Computed values

* Si(100)-(2×1), with one H on each dimer atom, C atom (in C5H5; bonded to H and 2 C; one of 4 alike) of the adsorbed product of the step Si-H* + CoCp2 → Si-C5H5* + CoH(C5H5), coverage 0.85 per nm²: r²SCAN ΔSCF on r²SCAN+rVV10 geometries (remark: not checked against measurements; the product may have lower forms) ΔE$_{B}$(C 1s) relative to C bound to 4 H in CH$_{4}$(g) -2.09 eV, initial-state C 1s chemical shift referenced to C bonded to 4 H atoms in the free CH$_{4}$ molecule 0.88 eV, final-state contribution to the C 1s core-level shift relative to C bonded to 4 H in gas-phase CH$_{4}$ -2.97 eV
* 4H-SiC(1$\bar{1}$00) with an overlayer of SiO$_{2}$, C atom (bonded to 1 C at 1.66 Å and 3 Si at 1.88 to 1.94 Å; bonded to the added C; 1.3 Å into the 4H-SiC from the interface) at C on Si's site (charge 0; 2.0 Å into the 4H-SiC from the interface) in a stack: r²SCAN ΔSCF on HSE06 geometries (remark: atoms' shifts narrowly missed their lab check; one small model of the interface) XPS binding-energy shift of C 1s from the same atom's defect-free value 0.62 eV
* hydroxylated monoclinic HfO2(-111), with 2.3 terminal OH and 2.3 bridging OH per nm², C atom (in C4H10Ga; bonded to 3 H and C; 2.0 Å above the adsorbate-free surface's top heavy atom) of the adsorbed product of the step O-H* + GaEt3 → O-GaEt2* + C2H6, coverage 0.76 per nm²: r²SCAN ΔSCF on r²SCAN+rVV10 geometries (remark: not checked against measurements; the product may have lower forms) C 1s chemical shift ΔE$_{b}$ against C with 3 H and one C as neighbours in triethylgallium vapour -0.78 eV, initial-state part of the C 1s shift (relative to C bonded to 3 H and C in gaseous GaEt3) 0.20 eV, final-state (screening) component of the C 1s core-level shift relative to C bonded to 3 H and one C neighbour in gaseous triethylgallium -0.98 eV
* Si$_{3}$N$_{4}$(0001) (β phase, NH$_{2}$: 6.0 nm⁻², NH: 6.0 nm⁻²), C atom (in a molecule with no bond to the surface; bonded to 3 H and C; one of 3 alike) of intact adsorbed (2,4-dimethylpentadienyl)(ethylcyclopentadienyl)ruthenium, coverage = 0.67/nm2: HSE06 ΔSCF on r²SCAN+rVV10 geometries (remark: not checked against measurements) core-level C 1s binding-energy shift (relative to C bonded to 3 H and C in gaseous Ru(EtCp)(dmpd), C-C 1.50 Å) -0.46 eV